Computed values

HSE06 predicts that an O-vacancy defect near the Hf₀.₅Zr₀.₅O₂(100) (orthorhombic)/Al₂O₃ (amorphous) interface (3-coordinated site (all Al) in amorphous Al₂O₃, 5.1 Å away from interface 1) (remark: one site in one model; a nearby site is lower; a lower state of another sort isn't counted; a lower structure may be missing; this method missed its lab check) has a CTL (+2/0) relative to the o-Hf₀.₅Zr₀.₅O₂ VBM of 4.45 eV, a (+2/0) defect level below EC of o-Hf₀.₅Zr₀.₅O₂ of 1.12 eV, a (+2/0) charge transition level above the a-Al₂O₃ VBM of 3.93 eV and a CTL (+2/0) depth below the a-Al₂O₃ CBM of 1.51 eV.
HISS predicts that an O vacancy with added H near the interface of orthorhombic Hf0.5Zr0.5O2(100) on amorphous SiO2 (1.9 Å into the amorphous SiO2 from interface 1) (remark: one site in one model; the passivant doesn't stay bonded at the defect; the same calculation in HSE06 missed its lab check) has a CTL (+1/-1) relative to the o-Hf₀.₅Zr₀.₅O₂ VBM of 4.81 eV.